{"compound": "trigonal InGa5SbAs5", "space_group": "P3m1", "system": "biaxial ε_∥ = +1%, (0001) plane", "method": "r²SCAN", "energy difference ΔE with respect to the unstrained lattice [meV atom⁻¹]": 2.053, "half-trace of the in-plane stress tensor (compression negative) [GPa]": 1.397}
{"compound": "tetragonal NbSi2C3", "space_group": "I-4m2", "system": "ε_[001] = -2%, uniaxial", "method": "PBEsol", "near-Fermi-level density of states (DOS, window half-width ≈ 0.2 eV) [states/eV per atom]": 0.405, "energy difference ΔE with respect to the unstrained lattice [meV atom⁻¹]": 3.055, "uniaxial stress (+ tensile, − compressive) [GPa]": -3.882}